Q: What does HSE06 + Boltzmann transport with a constant mean free path give for Chevrel phase InMo$_6$S$_8$ (relaxed using the r2SCAN functional) (remark: not checked against measurements)?
A: The Δρ$_⊥$/ρ$_0$ (orbital, averaged over three axes, Bλ = 100 T·nm) is 1.4 %, the Δρ$_⊥$/ρ$_0$ (orbital, averaged over three axes, Bλ = 1000 T·nm) is 41 %, the orbital Δρ$_∥$/ρ$_0$ averaged over three axes at Bℓ = 100 T·nm is 0.84 % and the orbital Δρ$_∥$/ρ$_0$ averaged over three axes at Bℓ = 1000 T·nm is 18 %.

Q: What does harmonic transition-state theory on optB88-vdW//rev-vdW-DF2 give for Cl–H bond scission in HCl* to give Cl* and H* on Al-terminated γ-TiAl(110) (remark: the same calculation in rev-vdW-DF2 missed its lab check on barriers)?
A: The log10 of the forward rate coefficient in s⁻¹ at 200 °C is 11.6, the log10 of the forward rate coefficient in s⁻¹ at 300 °C is 11.7, the log10 of the forward rate coefficient in s⁻¹ at 400 °C is 11.7, the log10 of the site-normalized backward rate constant in s⁻¹ at unit coverages, 300 °C is -1.7 and the log₁₀ of the surface reaction probability per collision from the gas phase at 300 °C is -0.3.

Q: What does r²SCAN+rVV10 give for the band of the O-H stretch of OH bonded to two Ta (the higher in wavenumber of 2 such; one mode per cell) on amorphous Ta$_2$O$_5$ with a surface OH density of 4.7 nm⁻² (A$_{cell}$ = 1.3 nm²) (remark: such values missed their lab check in r2SCAN+rVV10; one small patch, and a learned potential made the glass)?
A: The harmonic frequency is 3815 cm-1, the anharmonic wavenumber ν̃_anh (Morse approximation) is 3628 cm-1 and the harmonic frequency with H replaced by D is 2778 cm-1.

Q: What does rev-vdW-DF2 give for the sublimation Al2(OSiMe3)2H4(s) → Al2(OSiMe3)2H4(g) (crystalline molecular solid, C2/c symmetry, primitive-cell Z = 2) (remark: this method missed its lab check on differences between like compounds; this functional's sublimation energies depend on the pseudopotentials)?
A: The ΔE$_{sub}$ (static, no vibrations) is 118.3 kJ mol⁻¹, the estimated sublimation enthalpy ΔH$_{sub}$ at 298 K (static ΔE$_{sub}$ − 2RT) is 113.3 kJ mol⁻¹, the energy cost of breaking up the lattice into free molecules without geometry relaxation is 173.8 kJ mol⁻¹ and the single-molecule energy change on optimisation in vacuo from the solid-state geometry is -55.5 kJ mol⁻¹.